crystal  space group  measured  functional  result
W3Pt2Si4  C2/m  -  DFT-r2SCAN  D(E) averaged from about 0.2 eV below to about 0.2 eV above E_F 0.450 states/eV per atom
monoclinic FePt3B4  No. 8  -  DFT-PBEsol  D(E) averaged from about 0.2 eV below to about 0.2 eV above E_F 0.318 states/eV per atom; electron spin polarization in an energy window around E_F 19.51 %; maximum atom-resolved spin moment 0.337 μ_B
orthorhombic CaSbI  No. 69  -  DFT-PBE  D(E) averaged from about 0.2 eV below to about 0.2 eV above E_F 0.498 states/eV per atom
FeNi  Pm-3m  Fe0.5Ni0.5 (alloy, Fm-3m): ordered moment = 2.6 μB (for Fe, neutron diffraction and magnetometry)  WC  D(E) averaged from about 0.2 eV below to about 0.2 eV above E_F 1.589 states/eV per atom; average Fermi velocity 2.425 10⁵ m/s; electron spin polarization in an energy window around E_F -81.24 %; maximum atom-resolved spin moment 2.774 μ_B